Formula, Space group, Theory, Bulk elastic modulus [GPa]
La2AgPb, Fm-3m, HSE06, 53
NbS, "I4_1md, #109", PBEsol, 200
NiCoFeMn, "R3m, #160", PET-OMat-S (machine-learned potential), 25
Ga4Pt5Mn, "P4/mmm, #123", r2SCAN, 185
RuNiAl, P3m1, PET-OMat-S (machine-learned potential), 173
Cu2CdGeS2Te2, P1, PET-OMat-S (machine-learned potential), 52
KAgGe2H6, Pm, HSE06, 8
Ag2Co5Ir, "Amm2, #38", MACE-MPA-0 (machine-learned potential), 154
Mn2CdO4, "Imma, #74", HSE06, 136
BiAu2Ba4P, "Pmmm, #47", PET-OMat-S+D3(BJ) (machine-learned potential), 35
AlHgAg2Sc4, "R-3m, #166", PET-OMat-S (machine-learned potential), 78
Co4VGe, Pmc21, PET-OMat-S (machine-learned potential), 193
CeCs2Cl6, "Fm-3m, #225", r2SCAN, 11
Au2InSn4, R-3m, PET-OMAD-S (machine-learned potential), 60
CuNiSr2, "P6_3/mmc, #194", r2SCAN, 26
Rh3MnAs4, Pm, PBEsol, 179